According to DD-r2SCAN, W on Al's site in α-Al2O3 (R-3c) (net spin 2 μB at charge +1 and 3 μB at charge 0) (remark: a lower state was found; such values missed their lab check) has a free-to-bound emission linewidth at 0 K (electron capture in charge state +1) of 0.78 eV and an emission linewidth at 0 K for hole capture by the 0 charge state of 0.77 eV.
At the DD-r2SCAN level, a H–P defect pair (Hᵢ–P_{C}) in 4H-CSi (quasi-cubic (k) C site, total magnetic moment 1 μB for q = +1 and 0 μB for q = 0, metastable configuration for q = +1) (remark: one charge is never the lowest (negative U); such values missed their lab check) shows a free-to-bound emission linewidth at 0 K (electron capture in charge state +1) of 0.60 eV.
According to DD-r2SCAN, Fe on Al's site in wurtzite AlN (P63mc) (net spin 4 μB at charge +1 and 5 μB at charge 0) (remark: such values missed their lab check) has a free-to-bound emission linewidth at 0 K (electron capture in charge state +1) of 0.54 eV.
At the HISS level, interstitial O in β-Ga2O3 (C2/m) (net spin 0 μB at charge 0 and 1 μB at charge -1, in a metastable form at charge 0) (remark: a lower electronic state was found; one charge is never the lowest (negative U); one vibration describes it poorly; the host also self-traps holes; such values missed their lab check) shows an emission linewidth at 0 K for hole capture by the -1 charge state of 0.49 eV.